r2SCAN ΔSCF on r2SCAN+rVV10 geometries run on bare W(110), surface W atom (bonded to 10 W, and to Cl of the adsorbate; level with the adsorbate-free surface's top heavy atom; one of 7 alike) beside reacted WCl5 (split into Cl3W (on W) and 2 × Cl (on W)), coverage 0.88 per nm² (remark: its lab check passed, but had no case like this; other products may be lower) finished: EB(W 4f7/2) (EF = 0, calibrated to one experimental line) = 31.20 eV, tungsten 4f7/2 core-electron binding energy shift (ΔCEBE) from the same level in the substrate = -0.19 eV, initial-state contribution to the W 4f7/2 core-level shift relative to the substrate peak = 0.02 eV, core-hole screening contribution to the W 4f7/2 BE shift relative to the substrate signal = -0.21 eV